Crystal; Symmetry; Method; Heat of formation [eV per atom]
Y4Rh4Si7; Cmcm; r²SCAN; -1.03
Tl2CuCoCl6; I4/m; r2SCAN+U+rVV10; -1.00